Computed values

When Ga2Pt2Ca (100) in P4/nmm, no. 129 (6.1 Å thick film) is calculated with r²SCAN, the vacuum work function is 3.89 eV.